Calculated properties

r2SCAN gives MgHgSe2 (P-4m2) a Γ-point frequency of the computational cell's topmost phonon branch of 279.0 cm-1.
HSE06 gives ZnPt₂Cu (No. 119) a cell volume per atom of 14.2 A^3/atom.